{"compound": "molybdenum sulfide selenide", "space_group": "P-6m2", "system": "under biaxial strain of +0.75% in the (0001) plane", "method": "PBE+D3(BJ)", "lattice strain Δd/d0 of the (0001) planes [%]": -0.272}